Relaxed structures from a DFT study of Ge on Al's site next to Zn on Al's site in AlN (P63mc)

They can include metastable forms, forms that only their symmetry keeps from distorting, and reference structures, such as a clean host or a free molecule. Many lattices were held, and may come from another functional. Learned potentials proposed many of the starting structures, and made any amorphous part.

A supercell with the defect (78 Al, 1 Ge, 80 N and 1 Zn atoms, charge +1, net moment 1 μB), relaxed in HSE06:
160
Lattice="-12.4285 0 0 6.2142 -5.3817 9.9579 -1.5536 13.4542 0" pbc="T T T"
Al -12.441 1.824 0.005
Al -9.297 1.807 0.006
Al -6.21 1.8 0.001
Al -3.119 1.814 0
Al -10.867 4.494 0.003
Al -7.769 4.485 0.003
Al -4.666 4.493 0.003
Al -12.423 7.162 0
Al -9.319 7.175 0
Al -6.222 7.167 0.005
Al -3.107 7.172 0
Al -10.872 9.839 0.003
Al -4.675 9.845 0
Al -1.541 9.83 0.001
Al -7.766 9.864 0
Al -9.299 12.573 0.006
N -10.867 -0.895 1.879
N -7.772 -0.893 1.899
N -4.674 -0.894 1.901
N -9.322 1.791 1.898
N -6.218 1.795 1.901
N -3.116 1.804 1.902
N 0.01 1.801 1.9
N -10.87 4.487 1.902
N -7.77 4.483 1.903
N -4.665 4.488 1.903
N -1.552 4.483 1.9
N -9.321 7.177 1.902
N -6.219 7.169 1.907
N -3.106 7.174 1.901
N 0.003 7.17 1.901
N -10.876 9.869 1.899
N -7.77 9.867 1.903
N -4.665 9.853 1.904
N -1.547 9.857 1.897
N -1.558 -0.894 2.082
Al -10.872 0.925 2.505
Al -7.765 0.902 2.497
Al -4.665 0.901 2.491
Al -1.559 0.963 2.497
Al -9.32 3.591 2.493
Al -6.215 3.59 2.491
Al -3.112 3.6 2.491
Al 0.005 3.603 2.492
Al -10.87 6.279 2.495
Al -7.772 6.276 2.494
Al -4.662 6.279 2.49
Al -1.553 6.277 2.489
Al -9.318 8.965 2.494
Al -6.222 8.96 2.49
Al -3.11 8.962 2.491
Al 0.006 8.955 2.493
Al -10.845 11.647 2.504
Al -4.72 11.629 2.494
Al -1.523 11.617 2.506
Al -7.774 11.66 2.492
N -9.327 -1.79 4.387
N -6.218 -1.791 4.39
N -3.109 -1.794 4.391
N 0.007 -1.791 4.388
N -7.769 0.897 4.392
N -4.662 0.899 4.39
N -1.553 0.901 4.391
N 1.554 0.892 4.388
N -9.322 3.583 4.39
N -6.214 3.587 4.392
N -3.107 3.59 4.391
N 0.001 3.586 4.388
N -7.772 6.278 4.399
N -4.659 6.279 4.393
N -1.552 6.278 4.389
N 1.555 6.279 4.396
N -9.324 8.971 4.395
N -6.215 8.971 4.392
N -3.104 8.971 4.39
N 0 8.97 4.388
Al -7.768 -0.894 4.986
Al -4.667 -0.891 4.98
Al -1.556 -0.894 4.979
Al 1.559 -0.892 4.997
Al -9.319 1.794 4.986
Al -6.215 1.794 4.981
Al -3.114 1.799 4.982
Al 0.004 1.798 4.985
Al -7.769 4.479 4.977
Al -4.661 4.483 4.976
Al -1.552 4.485 4.98
Al 1.554 4.483 4.979
Al -9.325 7.176 4.989
Al -6.214 7.174 4.966
Al -3.103 7.174 4.974
Al 0 7.173 4.979
Al -7.77 9.87 4.976
Al -4.659 9.861 4.977
Al -1.551 9.858 4.985
Al 1.551 9.866 4.983
N -6.208 -3.584 6.877
N -3.106 -3.587 6.88
N 0 -3.585 6.879
N 3.102 -3.583 6.877
N -7.769 -0.899 6.882
N -4.658 -0.896 6.877
N -1.553 -0.899 6.875
N 1.551 -0.896 6.884
N -6.213 1.79 6.879
N -3.105 1.793 6.879
N -0.001 1.79 6.878
N 3.106 1.79 6.882
N -7.767 4.477 6.879
N -4.66 4.484 6.883
N -1.552 4.484 6.88
N 1.552 4.476 6.876
N -9.321 7.175 6.903
N -6.208 7.177 6.872
N -3.105 7.177 6.878
N -0.004 7.179 6.876
Al -7.756 6.27 7.436
Al -4.655 6.278 7.431
Al -6.214 8.971 7.43
Al -6.211 -1.788 7.468
Al -3.106 -1.79 7.465
Al -0.001 -1.792 7.474
Al 3.106 -1.791 7.476
Al -7.767 0.896 7.471
Al -4.658 0.897 7.468
Al -1.554 0.896 7.47
Al 1.552 0.899 7.476
Al -6.212 3.58 7.467
Al -3.103 3.586 7.466
Al -0.001 3.584 7.472
Al 3.104 3.584 7.467
Al -1.552 6.277 7.466
Al 1.538 6.267 7.469
Al -3.103 8.971 7.464
Al 0.001 8.97 7.47
Al 3.105 8.987 7.47
N -4.656 -4.507 9.368
N -1.554 -4.482 9.367
N 1.55 -4.483 9.371
N 4.662 -4.368 9.358
N -6.197 -1.779 9.368
N -3.109 -1.8 9.367
N -0.003 -1.791 9.371
N 3.097 -1.775 9.372
N -4.653 0.898 9.368
N -1.558 0.891 9.369
N 1.55 0.902 9.373
N 4.662 0.898 9.37
N -6.203 3.572 9.369
N -3.108 3.592 9.368
N -0.012 3.569 9.371
N 3.111 3.591 9.37
N -7.655 6.232 9.351
N 1.456 6.215 9.358
N -4.66 6.29 9.368
N -1.574 6.277 9.367
Zn 3.08 7.186 9.821
Al 4.66 -0.896 9.956
Ge -6.198 7.171 9.953
Al -0.017 7.174 9.955
